Calculated properties

With r²SCAN, we obtain for LuNaCs$_{2}$F$_{6}$ (Fm$\bar{3}$m) a Γ-point frequency of the computational cell's topmost phonon branch of 479.0 cm-1.

Calculations on ordered NaSe$_{0.5}$S$_{0.5}$ (P6$_{3}$mc) with HSE06 yield a Γ-point frequency of the computational cell's topmost phonon branch of 370.3 cm-1 and an enthalpy of mixing ΔH$_{mix}$ from the P63/mmc end members NaSe and NaS of 11.37 meV/atom.